First-principles data

Task: estimate the r²SCAN result for Ta2PdO6 (P-42_1m).
Answer: calculated density 8.621 g/cm^3, mean nearest-neighbour (NN) spacing 1.934 Å, unit-cell parameter a 4.751 Å and c-axis length 9.633 Å

Task: estimate the HSE result for AlRh7 (Fm-3m).
Answer: computed energy gap 0.00 eV

Q: What does r²SCAN+SOC give for LaZr2Al (Cmcm)?
A: The density of states N(E) averaged over approximately EF ± 0.2 eV is 1.139 states/eV per atom.

Task: estimate the GGA-PBEsol result for ZrMnPt2 (Pmmm) (remark: not the ground state).
Answer: unit-cell parameter a 3.919 Å, lattice parameter b 3.963 Å, c-axis length 3.973 Å, calculated density 14.44 g/cm^3, mean nearest-neighbour (NN) spacing 2.787 Å and shortest bond length from Zr to its first coordination sphere 2.787 Å

Q: What does r²SCAN+D3(BJ) give for C14H8S6 (P2_1/c) (under 1 GPa pressure)?
A: The electron effective mass is 2.05 m0.

Task: estimate the SG4 result for TlNa2Bi (Pmmn).
Answer: E_form -0.26 eV per atom

Task: estimate the BEEF-vdW result for Mg6Ca3Sb2PAs3 (P31m).
Answer: directional harmonic mean hole mass ⟨1/mh*⟩⁻¹ 0.264 m0

Task: estimate the BEEF-vdW result for NbGeO4 (Cmmm) ((001) in-plane biaxial strain of +1%).
Answer: mean atomic volume 11.1 Å³/atom

Q: What does vdW-DF-C09 give for CdMg2GeS4 (Cm) ((001) in-plane biaxial strain of +1%)?
A: The mean atomic volume is 19.2 Å³/atom.

Task: estimate the GGA-PBEsol result for MoNb2SiGe5 (C2).
Answer: wavenumber of the lowest-lying optical phonon at the Brillouin zone centre (negative if imaginary) 111.2 cm-1

Task: estimate the EAM (force field) result for PtW8 (I4/mmm) (under 16 GPa pressure).
Answer: mean atomic volume 15.2 Å³/atom

Q: What does HSE give for niobium dioxide (NbO2) (Fm-3m) (remark: doubtful: a missing or small moment may come from starting with too little spin, or none)?
A: The E_form is -2.30 eV per atom.
Measurements on NbO2 (I41/a) find a formation enthalpy of -796.2 kJ/mol (298 K).

Task: estimate the r²SCAN result for Cr3U2Si (P6_3/mmc).
Answer: mean atomic volume 15.0 Å³/atom

Task: estimate the r²SCAN result for GaFeLa2C (P4/mmm).
Answer: calculated density 6.327 g/cm^3, mean nearest-neighbour (NN) spacing 2.484 Å, unit-cell parameter a 5.412 Å, c-axis length 3.722 Å and average nearest-neighbor distance at the 2-coordinate La site 2.706 Å

Q: What does r²SCAN+D3(BJ) give for C2H2Cl4 (P2_1/c) (under 1.5 GPa pressure) (remark: without LO-TO splitting)?
A: The highest Γ-point phonon frequency is 3119 cm-1.

Task: estimate the LDA result for ordered Ba0.5Sr0.5Cl2 (P4/mmm) ((110) in-plane biaxial strain of +2.4%).
Answer: directional harmonic mean hole mass ⟨1/mh*⟩⁻¹ 1.095 m0, elastic strain energy 8.033 meV per atom and mean in-plane normal stress in the tension-positive convention 1.887 GPa

Task: estimate the PBEsol+DMFT result for NiCo3 (P-6m2) (under 8 GPa pressure).
Answer: long-time d-shell moment in the paramagnet (maximum over sites) 0.684 μ_B, largest equal-time local magnetic moment of any d shell 1.581 μ_B and ratio of the quasiparticle effective mass to the band mass 1.984

Q: What does r²SCAN give for Al3GaB2N6 (P3m1) (under 10 GPa pressure)?
A: The directional harmonic mean hole mass ⟨1/mh*⟩⁻¹ is 0.832 m0.

Task: estimate the HSE12s result for GaZnTi (P6_3/mmc).
Answer: elastic tensor component C33 231.6 GPa, elastic tensor component C44 88.29 GPa, Poisson's ratio (Voigt–Reuss–Hill average) 0.218, longitudinal wave speed cL in a polycrystal 5.927 km/s, speed of sound (shear waves, polycrystal) 3.558 km/s and Debye temperature from elastic wave velocities 472.9 K

Q: What does MS-PBEl give for InZnBa (C2/m) (remark: doubtful: it includes the strain energy of another functional's geometry)?
A: The E_form is -0.35 eV per atom.

Task: estimate the HSE result for Hg7O3Cl2 (Pbcm) (+2% biaxial strain in the (001) plane, other dimensions held).
Answer: mean nearest-neighbour (NN) spacing 2.249 Å, shortest bond length from O to its first coordination sphere 2.034 Å and largest O–ligand distance in the first coordination shell 2.274 Å

Q: What does r²SCAN give for Ge3Si2C (P3m1)?
A: The mean atomic volume is 18.2 Å³/atom.

Task: estimate the rVV10 result for C2H4N4 (P21/c) (at 1.5 GPa) (remark: doubtful).
Answer: directional harmonic mean hole mass ⟨1/mh*⟩⁻¹ 5.649 m0

Task: estimate the LDA result for C9H8BrNTe (P-1).
Answer: directional harmonic mean hole mass ⟨1/mh*⟩⁻¹ 2.643 m0

Q: What does PET-OMAD-S+D3(BJ) (machine-learned potential) give for C2H7N3O2 (P-1) (under 2 GPa pressure) (remark: without LO-TO splitting)?
A: The highest Γ-point phonon frequency is 3131 cm-1.

Task: estimate the HSE06+D3 result for C4H9PO4Se (Pc).
Answer: computed Eg^dir 5.106 eV

Task: estimate the HSE result for double perovskite tricalcium tungstate (under 3 GPa pressure).
Answer: largest O–ligand distance in the first coordination shell 1.926 Å and dilatation ΔV/V -2.186 %

Q: What does MS-B86bl give for Ga2ZnY3 (I4/mmm) (I4/mmm-type order, 56% pairs of dissimilar atoms) (remark: doubtful: it includes the strain energy of another functional's geometry)?
A: The E_form is -0.57 eV per atom.

Q: What does HSE give for Al2GeSe (I-42d) ((001) in-plane biaxial strain of -0.8%)?
A: The mean atomic volume is 23.5 Å³/atom.

Task: estimate the r²SCAN+D3(BJ) result for ordered Zr0.6Ti0.4Se2 (C2/m).
Answer: average nearest-neighbor distance at the 6-coordinate Ti site 2.572 Å

Task: estimate the PET-MAD-S 1.6+D3(BJ) (machine-learned potential) result for Cd2Mg2CsAs3 (Pmmm).
Answer: bulk modulus 32 GPa

Q: What does r²SCAN give for Ni3Pd3Pt2 (Pmmm) (lattice fixed to that of Fe2Pd3Ni3)?
A: The total magnetic moment per atom is 0.52 μ_B/atom.